Computed values

According to r2SCAN meta-GGA, triclinic Ba2UOsO8 [P-1] has an electron effective mass for density of states calculations of 5.2 mₑ, a NC (300 K) of 2.9e+20 per cm³, a splitting between the lowest and second-lowest conduction bands of 0.05 eV, an effective mass of holes of 13 mₑ, a hole density-of-states effective mass of 13 mₑ and an effective valence band density of states (300 K) of 1.2e+21 per cm³.
According to r2SCAN+rVV10, monoclinic MgBe2Br6 [C2/c] has an electron effective mass for density of states calculations of 0.38 mₑ, a NC (300 K) of 6e+18 per cm³, a splitting between the lowest and second-lowest conduction bands of 1.06 eV, an effective mass of holes of 3.1 mₑ, a hole density-of-states effective mass of 4.5 mₑ and an effective valence band density of states (300 K) of 2.4e+20 per cm³.
According to r2SCAN+rVV10, Bi2PdF8 [C2/m] has an electron effective mass for density of states calculations of 14 mₑ, a NC (300 K) of 1.3e+21 per cm³, a CB1–CB2 separation within the CBM spin channel of 0.02 eV, an effective mass of holes of 4.5 mₑ, a hole density-of-states effective mass of 5.2 mₑ and an effective valence band density of states (300 K) of 3e+20 per cm³.
At the r2SCAN meta-GGA level, phenakite-type Be2GeO4 shows an electron effective mass for density of states calculations of 0.51 mₑ, a NC (300 K) of 9.1e+18 per cm³, a splitting between the lowest and second-lowest conduction bands of 1.70 eV, an effective mass of holes of 4.5 mₑ, a hole density-of-states effective mass of 10 mₑ and an effective valence band density of states (300 K) of 7.9e+20 per cm³.
At the r2SCAN+rVV10 level, Zn3AsICl2 [Pm] shows an electron effective mass for density of states calculations of 0.24 mₑ, a NC (300 K) of 3e+18 per cm³, a splitting between the lowest and second-lowest conduction bands of 1.03 eV, an effective mass of holes of 0.40 mₑ, a hole density-of-states effective mass of 0.87 mₑ and an effective valence band density of states (300 K) of 2e+19 per cm³.
According to r2SCAN+U+rVV10, triclinic Rb2CuCoBr6 [P-1] has an electron effective mass for density of states calculations of 3.8 mₑ, a NC (300 K) of 1.9e+20 per cm³, a CB1–CB2 separation within the CBM spin channel of 3.26 eV, a spin splitting between the conduction band edges of 1.53 eV, an effective mass of holes of 0.96 mₑ and a hole density-of-states effective mass of 1.0 mₑ.
At the r2SCAN+rVV10 level, C6H7ClO4S [P212121] shows an electron effective mass for density of states calculations of 8.3 mₑ, a NC (300 K) of 6e+20 per cm³, a splitting between the lowest and second-lowest conduction bands of 0.00 eV, an effective mass of holes of 7.0 mₑ, a hole density-of-states effective mass of 7.0 mₑ and an effective valence band density of states (300 K) of 4.7e+20 per cm³.
At the r2SCAN+rVV10 level, triclinic C49H26 [P1] shows an electron effective mass for density of states calculations of 6.3 mₑ, a NC (300 K) of 3.9e+20 per cm³, a splitting between the lowest and second-lowest conduction bands of 0.09 eV, an effective mass of holes of 7.3 mₑ, a hole density-of-states effective mass of 8.1 mₑ and an effective valence band density of states (300 K) of 5.8e+20 per cm³.
According to r2SCAN+rVV10, tetragonal Sr8Sb5Br [I-4] has an electron effective mass for density of states calculations of 0.44 mₑ, a NC (300 K) of 7.3e+18 per cm³, a splitting between the lowest and second-lowest conduction bands of 0.30 eV, an effective mass of holes of 0.64 mₑ, a hole density-of-states effective mass of 1.0 mₑ and an effective valence band density of states (300 K) of 2.5e+19 per cm³.
According to r2SCAN+U, triclinic CaMnP2O7 (calcium manganese diphosphate) [P-1] has an electron effective mass for density of states calculations of 0.52 mₑ, a NC (300 K) of 9.4e+18 per cm³, a CB1–CB2 separation within the CBM spin channel of 0.44 eV, an effective mass of holes of 43 mₑ, a hole density-of-states effective mass of 18 mₑ and an effective valence band density of states (300 K) of 1.9e+21 per cm³.
According to r2SCAN+rVV10, cubic Cs2NaHoCl6 [Fm-3m] has an electron effective mass for density of states calculations of 3.4 mₑ, a NC (300 K) of 1.6e+20 per cm³, a splitting between the lowest and second-lowest conduction bands of 0.00 eV, an effective mass of holes of 2.4 mₑ, a hole density-of-states effective mass of 8.8 mₑ and an effective valence band density of states (300 K) of 6.6e+20 per cm³.
At the r2SCAN+U level, triclinic Sr13Mn8O30 [P-1] shows an electron effective mass for density of states calculations of 5.1 mₑ, a NC (300 K) of 2.9e+20 per cm³, a CB1–CB2 separation within the CBM spin channel of 1.92 eV, a spin splitting between the conduction band edges of 0.20 eV, an effective mass of holes of 16 mₑ and a hole density-of-states effective mass of 11 mₑ.
According to r2SCAN+rVV10, rhombohedral TlPuBr6 [R-3] has an electron effective mass for density of states calculations of 24 mₑ, a NC (300 K) of 3e+21 per cm³, a CB1–CB2 separation within the CBM spin channel of 0.05 eV, an effective mass of holes of 13 mₑ, a hole density-of-states effective mass of 16 mₑ and an effective valence band density of states (300 K) of 1.6e+21 per cm³.
At the r2SCAN meta-GGA level, trigonal CsV2SbO8 [P-3] shows an electron effective mass for density of states calculations of 6.1 mₑ, a NC (300 K) of 3.8e+20 per cm³, a splitting between the lowest and second-lowest conduction bands of 0.54 eV, an effective mass of holes of 7.1 mₑ, a hole density-of-states effective mass of 16 mₑ and an effective valence band density of states (300 K) of 1.7e+21 per cm³.
At the r2SCAN+rVV10 level, monoclinic C7H15BrN2O [P21] shows an electron effective mass for density of states calculations of 2.6 mₑ, a NC (300 K) of 1e+20 per cm³, a splitting between the lowest and second-lowest conduction bands of 0.00 eV, an effective mass of holes of 13 mₑ, a hole density-of-states effective mass of 13 mₑ and an effective valence band density of states (300 K) of 1.1e+21 per cm³.
According to r2SCAN+rVV10, YAuTe2 [P-421m] has an electron effective mass for density of states calculations of 0.30 mₑ, a NC (300 K) of 4.1e+18 per cm³, a splitting between the lowest and second-lowest conduction bands of 0.86 eV, an effective mass of holes of 0.36 mₑ, a hole density-of-states effective mass of 0.61 mₑ and an effective valence band density of states (300 K) of 1.2e+19 per cm³.
According to r2SCAN+rVV10, CsRb2KCl4 [P2/m] has an electron effective mass for density of states calculations of 0.43 mₑ, a NC (300 K) of 7.2e+18 per cm³, a splitting between the lowest and second-lowest conduction bands of 0.74 eV, an effective mass of holes of 3.8 mₑ, a hole density-of-states effective mass of 12 mₑ and an effective valence band density of states (300 K) of 1e+21 per cm³.
According to r2SCAN meta-GGA, monoclinic K2NaSnF8 [P2/m] has an electron effective mass for density of states calculations of 21 mₑ, a NC (300 K) of 2.4e+21 per cm³, a CB1–CB2 separation within the CBM spin channel of 3.77 eV, a spin splitting between the conduction band edges of 3.81 eV, a hole density-of-states effective mass of 18 mₑ and an effective valence band density of states (300 K) of 1.9e+21 per cm³.
According to r2SCAN+U, tetragonal RaLa2Cr2O7 [I4/mmm] has an electron effective mass for density of states calculations of 1.2 mₑ, a NC (300 K) of 3.4e+19 per cm³, a CB1–CB2 separation within the CBM spin channel of 0.13 eV, an effective mass of holes of 3.3 mₑ, a hole density-of-states effective mass of 4.3 mₑ and an effective valence band density of states (300 K) of 2.2e+20 per cm³.
According to r2SCAN+rVV10, cubic TcC3O3Cl [I-43m] has an electron effective mass for density of states calculations of 5.7 mₑ, a NC (300 K) of 3.4e+20 per cm³, a splitting between the lowest and second-lowest conduction bands of 0.00 eV, an effective mass of holes of 36 mₑ, a hole density-of-states effective mass of 28 mₑ and an effective valence band density of states (300 K) of 3.7e+21 per cm³.
According to r2SCAN meta-GGA, rhombohedral TlLa(SO4)2 [R-3m] has an electron effective mass for density of states calculations of 48 mₑ, a NC (300 K) of 8.4e+21 per cm³, a splitting between the lowest and second-lowest conduction bands of 0.00 eV, an effective mass of holes of 2.9 mₑ, a hole density-of-states effective mass of 4.3 mₑ and an effective valence band density of states (300 K) of 2.2e+20 per cm³.
At the r2SCAN meta-GGA level, RbEr2Cu3S5 [Cmcm] shows an electron effective mass for density of states calculations of 0.91 mₑ, a NC (300 K) of 2.2e+19 per cm³, a splitting between the lowest and second-lowest conduction bands of 0.00 eV, an effective mass of holes of 1.2 mₑ, a hole density-of-states effective mass of 1.4 mₑ and an effective valence band density of states (300 K) of 4.1e+19 per cm³.
At the r2SCAN+rVV10 level, triclinic C12H14N4O6Zn [P-1] shows an electron effective mass for density of states calculations of 2.2 mₑ, a NC (300 K) of 8e+19 per cm³, a splitting between the lowest and second-lowest conduction bands of 0.06 eV, an effective mass of holes of 4.7 mₑ, a hole density-of-states effective mass of 8.9 mₑ and an effective valence band density of states (300 K) of 6.6e+20 per cm³.
According to r2SCAN meta-GGA, Li2ReF6 [P42/mnm] has an electron effective mass for density of states calculations of 26 mₑ, a NC (300 K) of 3.2e+21 per cm³, a CB1–CB2 separation within the CBM spin channel of 0.00 eV, an effective mass of holes of 10 mₑ, a hole density-of-states effective mass of 9.3 mₑ and an effective valence band density of states (300 K) of 7.1e+20 per cm³.